Simulation summary

According to PBE+D3(BJ), a sheet of MgH4ZnO4 [P2/m] (2 layers) has a distance between the outermost atomic planes of 8.618 Å and a mean layer spacing of 4.597 Å.

According to PBE, GaAlNP [P3m1] has a mean atomic volume of 15.5 Å^3/atom.

At the HSE06@PBE level, Ge substituting for Sn (next to 3 S and 3 Se) in Sn2S3Se [P3m1] (1 in 8) shows a computed width of the largest electronic gap close to EF of 1.019 eV and a computed HOMO-LUMO gap of 1.019 eV.

According to PBE, a (100)-oriented surface of CN5Ti6 [C2/m, monoclinic] (9.0 Å film) has a mean nearest-neighbor separation of 2.059 Å, a distance between the top and bottom atomic planes of the slab of 7.472 Å and a shortest interatomic distance d_min of 2.002 Å.